Crystal & Symmetry & Theory & Remark & Formation energy [eV per atom] \\
\hline
La₂Al₂Ge & Cmcm & MS1 & doubtful: it includes the strain energy of another functional's geometry & -0.69 \\